Formula, Symmetry, System, Theory, Remark, Surface energy [J/m2], observed
MnBi, P63/mmc, "(10-10) surface, 3.7 Å film", WC, -, 0.83, -
InGa2AsSb2(11-20), P3m1, 4.4 Å film, SevenNet-l3i5 (machine-learned potential), -, 0.32, -
Hg2ZnSeTe2, Imm2, "(100) surface, 4.4 Å film", PET-MAD-S 1.6 (machine-learned potential), -, 0.20, -
tetragonal γ-lithium aluminum oxide(001), -, 9.4 Å film, PBEsol+D3(BJ), doubtful: it includes the strain energy of another functional's geometry, 2.01, -
ordered EuS0.5Te0.5(110), P4/mmm, 6.2 Å film, PET-OMat-S (machine-learned potential), -, 0.26, -
rock-salt ZnO, Fm-3m, "(110) surface, 12.1 Å film", rigid-ion Morse (force field), -, 1.94, -
cubic double perovskite BYNO(110), -, 8.9 Å film, SevenNet-0+D3(BJ) (machine-learned potential), -, 1.44, -
beta-tin(110), I41/amd, 6.3 Å film, GGA-PBEsol, doubtful: it includes the strain energy of another functional's geometry, 0.67, Sn (I41/amd): mean surface energy 0.685 J/m² (at the melting point)
ordered Ga0.5Al0.5As0.5Sb0.5(11-20), P3m1, 6.3 Å film, WC, doubtful: it includes the strain energy of another functional's geometry, 0.57, -
BeMgO2(11-20), P3m1, 4.5 Å film, GGA-PBEsol, doubtful: it includes the strain energy of another functional's geometry, 1.23, -
AlAs (aluminum arsenide), -, "(110) surface plane, 10.1 Å film", DFT-LDA, -, 0.91, -
IrO2 (iridium oxide), P42/mnm, "(001) surface plane, 7.9 Å film", GGA-PBEsol, -, 2.83, -